Simulation summary

HSE06 run on intermetallic Cs2NiBi2 in Cmcm, in the Cs2PdBi2 lattice finished: mean distance to the nearest neighbour = 3.054 Å, mean distance from the Ni site to its 4 nearest neighbours = 2.645 Å
MACE-MPA-0 (machine-learned potential) run on Ag2HgSiS4 in Pmn21, under biaxial strain of -3% in the (001) plane finished: energy relative to the unstrained cell = 10.10 meV/atom, mean in-plane stress, positive in tension = -2.297 GPa
WC+U run on MgVO2 in C2/m finished: net magnetic moment = 0.00 μB/atom
r²SCAN run on CoIn2GeO6 in R3 finished: formation energy = -1.70 eV/atom
mBEEF run on rubidium praseodymium oxide (RbPrO2) in R-3m (remark: doubtful: it includes the strain energy of another functional's geometry) finished: formation energy = -2.86 eV/atom
r²SCAN run on Hf4TeSe3 in C2 finished: lattice constant a = 5.102 Å, lattice constant b = 12.51 Å, lattice constant c = 5.101 Å, density = 11.01 g/cm³, mean distance to the nearest neighbour = 2.725 Å
WC run on intermetallic Ti2NiAl3 in R-3m, in the Hf2NiAl3 lattice finished: net magnetic moment = 0.24 μB/atom
PBEsol+DMFT run on intermetallic La3NiGa5 in P-62m finished: largest lasting moment of a d shell in the paramagnet = 0.066 μB, largest instantaneous moment of a d shell = 1.034 μB, mass enhancement of the quasiparticles = 1.080
HSE06 run on cobalt titanium fluoride (CoTiF6) in Fm-3m, in the MnTiF6 lattice finished: net magnetic moment = 0.38 μB/atom
HSE06 run on orthorhombic Ti3Sn, under 4 GPa finished: calculated band gap = 0.00 eV
HSE06+D3 run on C14H6Mn2O6 in P-1, under 3 GPa (remark: doubtful) finished: hole mass (harmonic mean over directions) = 7.242 m_e
r²SCAN run on Sn2Ge2SSe3 in I4/mmm, at 1 GPa finished: change in volume = -1.585 %
PBEsol run on InSb (indium monoantimonide) in Cmcm, under biaxial strain of +2% in the (100) plane (remark: doubtful) finished: energy relative to the unstrained cell = 7.375 meV/atom
G0W0+BSE run on IF5 (iodine(V) fluoride) in Cmc21, under 4 GPa finished: binding energy of the lowest direct exciton = 1.982 eV, energy of the lowest bright exciton = 6.052 eV, refractive index at 589 nm with excitons = 1.612
PET-OMAD-S (machine-learned potential) run on NbVRu4Zn2 in P4/mmm, +1% uniaxial strain along [110] finished: volume = 13.7 Å³/atom
LDA run on Sn3SSe5 in Cm finished: volume = 24.0 Å³/atom
PET-OMat-S (machine-learned potential) run on La2Ag3Al4Ge in P-4m2 finished: bulk modulus = 75 GPa
PBE run on intermetallic CaCr2Ga9 in P6/mmm finished: volume = 17.4 Å³/atom
PET-OMat-S (machine-learned potential) run on intermetallic NiAg2CuAl4 in P3m1 finished: volume = 15.3 Å³/atom
BEEF-vdW run on HfNbTaTiC4 in P-1, under biaxial strain of -2.4% in the (100) plane finished: density of states within about 0.4 eV of the Fermi level = 0.288 states/eV per atom
r²SCAN run on double perovskite strontium aluminum tantalate, under biaxial strain of +0.5% in the (110) plane finished: calculated band gap = 4.06 eV
PET-OMat-S (machine-learned potential) run on CrIr5As in P4/mmm finished: volume = 15.0 Å³/atom
SevenNet-0 (machine-learned potential) run on InGaPSb in P3m1 finished: formation energy = -0.18 eV/atom
r²SCAN run on Ge7S2Se2Te3 in R-3m finished: density = 5.685 g/cm³, mean distance to the nearest neighbour = 2.823 Å, lattice constant a = 4.043 Å, lattice constant c = 68.91 Å, mean distance from the Ge site to its 6 nearest neighbours = 2.856 Å
r²SCAN run on intermetallic LaPt in P63/mmc finished: density of states within about 0.2 eV of the Fermi level = 0.551 states/eV per atom, mean Fermi velocity = 6.009 10⁵ m/s, shear modulus (Hill average) = 23.01 GPa, Young's modulus (Hill average) = 63.43 GPa, elastic constant C11 = 119.8 GPa, elastic constant C12 = 84.07 GPa
r²SCAN+D3(BJ) run on C4H16B5NO11 in P1 (remark: doubtful: the cell isn't fully relaxed) finished: hole mass (harmonic mean over directions) = 8.123 m_e
LDA run on intermetallic MoAg2Co in Cmcm finished: calculated band gap = 0.00 eV
PET-MAD-S 1.6 (machine-learned potential) run on intermetallic AlY in Pm-3m finished: bulk modulus = 60 GPa
r²SCAN+D3(BJ) run on C6H12N4O8Sn in P-1 (remark: without LO-TO splitting) finished: highest zone-center phonon frequency = 3380 cm-1
r²SCAN run on RhCo7 in P-6m2 finished: density of states within about 0.2 eV of the Fermi level = 0.778 states/eV per atom, spin polarisation near the Fermi level = -63.22 %, largest spin moment on one atom = 1.931 μB
PET-OMat-S (machine-learned potential) run on intermetallic Hf2Co2Zn in P4/mbm finished: elastic constant C44 = 64.55 GPa, Poisson's ratio (Hill average) = 0.371, longitudinal speed of sound in a polycrystal = 3.885 km/s, transverse speed of sound in a polycrystal = 1.760 km/s, elastic Debye temperature = 236.0 K
PBEsol+D3 run on rubidium lithium gold hydride (Rb2LiAuH6) in I4/mmm finished: hole mass (harmonic mean over directions) = 0.825 m_e